SiH2I2* → SiH2I* + I* on NbSi2(10-12), Si-terminated, 7.8 CH3O nm⁻² precoverage, periodic surface cell of 1.53 square nanometres; RPBE//rev-vdW-DF2 (remark: the surface itself rearranges; it may split as it lands; the saddle has no imaginary mode on a rigid slab; the layer rearranges into a higher form than its reference, and a lower one may exist; the reactant is unbound in this method, so this means little); activation energy from the adsorbed reactant: 4.93 eV
the reaction NH3* → NH2* + H* on Ir(211) precovered with 1.6 acac per nm², 1.82 nm² cell, acac: acetylacetonate; rev-vdW-DF2 (remark: this method missed its lab check on clean surfaces' barriers; the layer rearranges into a lower form than its reference; the layer has a lower arrangement that the search missed; counts from the reactant's rearranged layer; the search may have missed a lower arrangement of the layer); activation energy from the adsorbed reactant: 1.14 eV
reaction Rh(C2H4)2(acac)* → Rh(C2H4)2* + acac* on Rh(111) precovered with 7.6 CO per nm², 1.57 nm² cell, acac: acetylacetonate; rev-vdW-DF2 (remark: this method missed its lab check on clean surfaces' barriers; the barrier may be far too high, as the path may not begin at the reactant's lowest pose; DFT didn't follow the whole path); activation energy from the adsorbed reactant: 1.13 eV; transition-state energy referenced to the vapour-phase reactant: -0.66 eV; TS energy shift, covered minus clean surface, gas-referenced: 1.36 eV
the reaction CH2CH2I* → C2H4* + I* on Pt(111); RPBE//rev-vdW-DF2; activation energy from the adsorbed reactant: 0.06 eV
cleavage of hydrogen from surface-bound CH2CCH, with CH2CC and H both staying adsorbed, on Ni2Al3(10-11) terminated by aluminum; r²SCAN+rVV10//rev-vdW-DF2 (remark: the same calculation in rev-vdW-DF2 missed its lab check); activation energy from the adsorbed reactant: 1.62 eV
CH2C(CH2)NCH* dissociation to CH2C(CH2)N* and CH* on the mixed Ni/Si termination of NiSi(010) (b < a < c setting); RPBE//rev-vdW-DF2 (remark: the saddle has no imaginary mode on a rigid slab); activation energy from the adsorbed reactant: 1.03 eV
reaction TiCpCl2* → TiCl2* + (Cp)* on Si/Ti-terminated C54-TiSi2(131) (axes a < b < c); optB88-vdW//rev-vdW-DF2 (remark: the same calculation in rev-vdW-DF2 missed its lab check; the barrier may be too low, as DFT didn't follow the whole path; a much lower path may exist; DFT didn't follow the whole path); activation energy from the adsorbed reactant: 1.23 eV
cleavage of oxygen from surface-bound MoOBr, with MoBr and O both staying adsorbed, on Mo5Si3(110) terminated by silicon; RPBE//rev-vdW-DF2 (remark: the saddle has no imaginary mode on a rigid slab); activation energy from the adsorbed reactant: 0.06 eV
the reaction SiCl4* → SiCl3* + Cl* on Si-terminated TaSi2(10-12) precovered with 15.7 F per nm², 1.53 nm² cell; rev-vdW-DF2 (remark: this method missed its lab check on clean surfaces' barriers; the surface itself rearranges; the layer rearranges into a lower form than its reference; the layer has a lower arrangement that the search missed; the barrier may be far too high, as the path may not begin at the reactant's lowest pose; counts from the reactant's rearranged layer; the top may be too high, as its layer is in a higher form than the reactant's; the search may have missed a lower arrangement of the layer; may include a further rebuilding of the surface); activation energy from the adsorbed reactant: 2.07 eV
loss of one F atom from adsorbed MoF6 to the Mo(110) surface, leaving MoF5* and F*, at a CO precoverage of 10.7 per nm², periodic surface cell of 1.12 square nanometres; optB88-vdW//rev-vdW-DF2 (remark: the same calculation in rev-vdW-DF2 missed its lab check on clean surfaces' barriers); activation energy from the adsorbed reactant: 0.29 eV
cleavage of hydrogen from surface-bound CH2C(O)CHCCH, with CH2C(O)CHCC and H both staying adsorbed, on NiAl(100) terminated by aluminum; r²SCAN+rVV10//rev-vdW-DF2 (remark: the same calculation in rev-vdW-DF2 missed its lab check); activation energy from the adsorbed reactant: 1.32 eV
SiH3CH3* → CH3* + SiH3* on CoSi2(111) with Si termination and a PF3 precoverage of 1.8 per nm², periodic surface cell of 1.12 square nanometres; rev-vdW-DF2 (remark: this method missed its lab check on clean surfaces' barriers); activation energy from the adsorbed reactant: 1.65 eV; E_a of the reverse step, with the products adsorbed apart as the reference: 2.25 eV; transition-state energy referenced to the vapour-phase reactant: 1.32 eV; TS energy shift, covered minus clean surface, gas-referenced: -0.11 eV
splitting of surface-bound SiHCl3 into adsorbed SiHCl2 and one chlorine adatom on the silicon-terminated (110) face of Mo3Si precovered with 5.9 iodine atoms per square nanometer, periodic surface cell of 1.35 square nanometres; optB88-vdW//rev-vdW-DF2 (remark: the same calculation in rev-vdW-DF2 missed its lab check on clean surfaces' barriers; the layer rearranges into a higher form than its reference, and a lower one may exist; only an estimate, as no saddle converged); activation energy from the adsorbed reactant: 2.07 eV; transition-state energy referenced to the vapour-phase reactant: 1.66 eV
surface reaction Mo(NH2)I4(ads) → Mo(NH)I4(ads) + H(ads) on the Mo/N-terminated (001) plane of β-Mo2N; optB88-vdW//rev-vdW-DF2 (remark: the same calculation in rev-vdW-DF2 missed its lab check; close to its periodic image, so may depend on the cell's size); activation energy from the adsorbed reactant: 1.36 eV
the reaction N2H4* → NH2NH* + H* on Ru(0001) precovered with 5.9 Cl per nm², 1.02 nm² cell; rev-vdW-DF2 (remark: this method missed its lab check on clean surfaces' barriers); activation energy from the adsorbed reactant: 1.19 eV; E_a of the reverse step, with the products adsorbed apart as the reference: 1.21 eV; TS energy shift, covered minus clean surface, gas-referenced: 0.23 eV
reaction Ru(acac)3* → Ru(CH3C(O)CHC(CH2)O)(acac)2* + H* on Al/Ru-terminated RuAl(110), acac: acetylacetonate; RPBE//rev-vdW-DF2 (remark: the barrier may be far too high, as the path may not begin at the reactant's lowest pose); activation energy from the adsorbed reactant: 0.62 eV; transition-state energy referenced to the vapour-phase reactant: 0.63 eV